β-Ga2O3 [C2/m], C on O's site next to interstitial H, on the O site with 3 Ga neighbours at a mean 1.91 Å, net spin 1 μB at charge +2 and 0 μB at charge +1, in a metastable form at charge +1 by HISS (remark: it has rearranged away from the named sites; one charge is never the lowest (negative U); such values missed their lab check) -> vertical luminescence energy for conduction-band electron capture, initial defect charge +2 0.54 eV, vertical absorption energy for exciting an electron from the defect at charge +1 to the conduction band 4.45 eV
4H-SiC [P63mc], Mg on Si's site next to interstitial H, on the quasi-cubic site of Si, net spin 1 μB at charge 0 and 0 μB at charge -1 by r2SCAN meta-GGA (remark: such energies were too low in their lab check) -> vertical luminescence energy for conduction-band electron capture, initial defect charge 0 1.95 eV, vertical absorption energy for exciting an electron from the defect at charge -1 to the conduction band 2.36 eV, vertical emission energy for recombination of a valence band hole with the defect in charge state -1 0.25 eV, vertical hole photoionization energy of the defect in charge state 0 0.65 eV
B1 MgO, Nb dopant on a Mg site (Nb_Mg), overall spin moment 2 μB when the defect charge is +1, 3 μB when it is 0 by DD-r2SCAN (remark: such values missed their lab check) -> vertical luminescence energy for conduction-band electron capture, initial defect charge +1 1.62 eV, vertical absorption energy for exciting an electron from the defect at charge 0 to the conduction band 4.24 eV, vertical emission energy for recombination of a valence band hole with the defect in charge state 0 4.38 eV, vertical hole photoionization energy of the defect in charge state +1 7.00 eV
rutile TiO2, W dopant on a Ti site (W_Ti), overall spin moment 1 μB when the defect charge is +1, 2 μB when it is 0 by HSE06 hybrid DFT (remark: depends on the cell's size; the host also self-traps holes; such energies were too low in their lab check) -> vertical emission energy for recombination of a valence band hole with the defect in charge state 0 2.19 eV
HfO2 (hafnium oxide) [Pca21], Sc dopant on a Hf site (Sc_Hf), overall spin moment 1 μB when the defect charge is 0, 0 μB when it is -1 by r2SCAN meta-GGA (remark: the same atoms are lower as another defect; such energies were too low in their lab check) -> vertical luminescence energy for conduction-band electron capture, initial defect charge 0 3.92 eV, vertical hole photoionization energy of the defect in charge state 0 1.02 eV
diamond (C), B interstitial (B_i), total magnetization (μB): 0 for q = +1, 1 for q = 0, metastable minimum for q = +1 by HSE06 hybrid DFT (remark: such energies were too low in their lab check) -> vertical luminescence energy for conduction-band electron capture, initial defect charge +1 4.00 eV, vertical absorption energy for exciting an electron from the defect at charge 0 to the conduction band 4.30 eV, vertical emission energy for recombination of a valence band hole with the defect in charge state 0 0.99 eV, vertical hole photoionization energy of the defect in charge state +1 1.29 eV
alpha-Al2O3, Ni interstitial (Ni_i), overall spin moment 2 μB when the defect charge is +2, 1 μB when it is +1 by r2SCAN meta-GGA (remark: such energies were too low in their lab check) -> vertical luminescence energy for conduction-band electron capture, initial defect charge +2 1.85 eV, vertical absorption energy for exciting an electron from the defect at charge +1 to the conduction band 4.82 eV, vertical emission energy for recombination of a valence band hole with the defect in charge state +1 2.33 eV, vertical hole photoionization energy of the defect in charge state +2 5.30 eV
bixbyite In2O3 [Ia-3], Na on In's site, on the In site with 6 O neighbours at a mean 2.18 Å, net spin 1 μB at charge -1 and 0 μB at charge -2 by HISS (remark: one charge is never the lowest (negative U); such values missed their lab check) -> vertical luminescence energy for conduction-band electron capture, initial defect charge -1 0.47 eV, vertical absorption energy for exciting an electron from the defect at charge -2 to the conduction band 3.07 eV
w-AlN, As dopant on an Al site (As_Al), overall spin moment 0 μB when the defect charge is +2, 1 μB when it is +1 by HISS (remark: one charge is never the lowest (negative U); such values missed their lab check) -> vertical luminescence energy for conduction-band electron capture, initial defect charge +2 0.88 eV, vertical absorption energy for exciting an electron from the defect at charge +1 to the conduction band 4.35 eV, vertical emission energy for recombination of a valence band hole with the defect in charge state +1 2.27 eV, vertical hole photoionization energy of the defect in charge state +2 5.74 eV